{"compound": "(0001) Ga2Mg surface", "space_group": "P6_3/mmc, #194", "system": "13.6 Å slab", "method": "mBEEF", "remark": "doubtful: it includes the strain energy of another functional's geometry", "surface energy [J/m2]": 1.47}
{"compound": "Ag2CdSiTe4", "space_group": "I-42m", "system": "(100) surface, 9.4 Å film", "method": "DFT-HSE06", "surface energy [J/m2]": 0.47}
{"compound": "Ti5WRu6", "space_group": "Immm", "system": "(001) surface, 19.4 Å film", "method": "DFT (LDA)", "remark": "doubtful: it includes the strain energy of another functional's geometry", "surface energy [J/m2]": 2.85}
{"compound": "(100) InZn2Au2 surface", "space_group": "P4/mbm, #127", "system": "7.8 Å slab", "method": "r²SCAN+SOC", "surface energy [J/m2]": 0.72}
{"compound": "(100) AlAu6Pd2 surface", "space_group": "C2/m, #12", "system": "7.0 Å slab", "method": "DFT-PBEsol", "surface energy [J/m2]": 1.10}
{"compound": "(101) In4AuPd surface", "space_group": "P4/mmm, #123", "system": "11.1 Å slab", "method": "DFT-r2SCAN", "surface energy [J/m2]": 0.78}
{"compound": "(100) Ag2Zr surface", "space_group": "I4/mmm, #139", "system": "3.5 Å slab", "method": "DFT-PBEsol", "surface energy [J/m2]": 1.75}
{"compound": "(101) Rh4Sc4Y5 surface", "space_group": "I4/m, #87", "system": "11.8 Å slab", "method": "DFT-HSE06", "remark": "doubtful: it includes the strain energy of another functional's geometry", "surface energy [J/m2]": 1.08}
{"compound": "(311) L1₂-ordered AgPd3 surface", "system": "10.6 Å slab", "method": "DFT-HSE06", "remark": "doubtful: it includes the strain energy of another functional's geometry", "surface energy [J/m2]": 1.39}
{"compound": "(100) WV9 surface", "space_group": "P2_1/m, #11", "system": "14.0 Å slab", "method": "HSE03", "remark": "doubtful: it includes the strain energy of another functional's geometry", "surface energy [J/m2]": 2.99}
{"compound": "(101) PdSr2 surface", "space_group": "I4/mcm, #140", "system": "12.7 Å slab", "method": "PET-OMAD-S (machine-learned potential)", "surface energy [J/m2]": 0.41}
{"compound": "(110) Al3CuRu2 surface", "space_group": "P4/mmm, #123", "system": "8.6 Å slab", "method": "DFT-PBEsol", "surface energy [J/m2]": 2.12}
{"compound": "(010) In3BAs2Sb2 surface", "space_group": "Cm, #8", "system": "8.4 Å slab", "method": "MACE-MPA-0+D3(BJ) (machine-learned potential)", "surface energy [J/m2]": 0.57}
{"compound": "RuCoNiAl", "space_group": "I-4m2", "system": "(100) surface, 7.2 Å film", "method": "DFT-r2SCAN", "remark": "doubtful: it includes the strain energy of another functional's geometry", "surface energy [J/m2]": 2.31}
{"compound": "(001) WLa2N4 surface", "space_group": "Fddd, #70", "system": "6.6 Å slab", "method": "BEEF-vdW", "remark": "doubtful: it includes the strain energy of another functional's geometry", "surface energy [J/m2]": 0.98}
{"compound": "NiAuZn3", "space_group": "P21/m", "system": "(010) surface, 7.3 Å film", "method": "DFT-r2SCAN", "surface energy [J/m2]": 1.40}
{"compound": "(110) PtY5Te4 surface", "space_group": "I4/mmm, #139", "system": "11.9 Å slab", "method": "BEEF-vdW", "remark": "doubtful: it includes the strain energy of another functional's geometry", "surface energy [J/m2]": 0.50}
{"compound": "RbVCl6", "space_group": "C2/m", "system": "(010) surface, 17.2 Å film", "method": "TM", "remark": "doubtful: it includes the strain energy of another functional's geometry", "surface energy [J/m2]": 0.09}
{"compound": "(110) Zn4AgBa5 surface", "space_group": "P4/mmm, #123", "system": "11.3 Å slab", "method": "HISS", "remark": "doubtful: it includes the strain energy of another functional's geometry", "surface energy [J/m2]": 0.42}
{"compound": "(10-10) Rh2Cr surface", "space_group": "P-62m, #189", "system": "12.2 Å slab", "method": "DFT-r2SCAN", "remark": "doubtful", "surface energy [J/m2]": 1.76}
{"compound": "(010) GaZn2Rh surface", "space_group": "P2_1/m, #11", "system": "4.1 Å slab", "method": "DFT-PBEsol", "surface energy [J/m2]": 1.30}
{"compound": "(110) SnNiPdTi surface", "space_group": "F-43m, #216", "system": "8.8 Å slab", "method": "DFT-HSE06", "remark": "doubtful: it includes the strain energy of another functional's geometry", "surface energy [J/m2]": 1.54}
{"compound": "Y3PdAl5", "space_group": "P-62m", "system": "(10-10) surface, 18.1 Å film", "method": "DFT-PBEsol", "surface energy [J/m2]": 1.56}
{"compound": "(101) Pt5Cr surface", "space_group": "P4/mmm, #123", "system": "10.6 Å slab", "method": "DFT-HSE06", "remark": "doubtful: it includes the strain energy of another functional's geometry", "surface energy [J/m2]": 1.83}
{"compound": "(010) Zn3PtBa surface", "space_group": "Cmc2_1, #36", "system": "12.0 Å slab", "method": "r²SCAN+D3(BJ)-ATM", "surface energy [J/m2]": 0.75}
{"compound": "Ir3Zn2Ga", "space_group": "Cmmm", "system": "(010) surface, 6.4 Å film", "method": "DFT (LDA)", "remark": "doubtful: it includes the strain energy of another functional's geometry", "surface energy [J/m2]": 2.59}
{"compound": "(100) CuAu3 surface", "space_group": "I4/mmm, #139", "system": "9.9 Å slab", "method": "DFT (LDA)", "remark": "doubtful: it includes the strain energy of another functional's geometry", "surface energy [J/m2]": 1.77}
{"compound": "(100) Al2BP2As surface", "space_group": "I-4m2, #119", "system": "7.3 Å slab", "method": "DFT-PBEsol", "surface energy [J/m2]": 0.84}
{"compound": "(110) InCuAuTi surface", "space_group": "F-43m, #216", "system": "9.0 Å slab", "method": "DFT-PBEsol", "surface energy [J/m2]": 1.30}
{"compound": "(100) RhFeBaAs2 surface", "space_group": "I-4m2, #119", "system": "4.0 Å slab", "method": "DFT-PBEsol", "surface energy [J/m2]": 1.13}
{"compound": "(10-10) Sn5NiY3 surface", "space_group": "P-62m, #189", "system": "19.9 Å slab", "method": "r²SCAN+rVV10", "surface energy [J/m2]": 0.68}
{"compound": "(100) VTlCs2Se4 surface", "space_group": "I-42m, #121", "system": "12.7 Å slab", "method": "MACE-MPA-0 (machine-learned potential)", "surface energy [J/m2]": 0.17}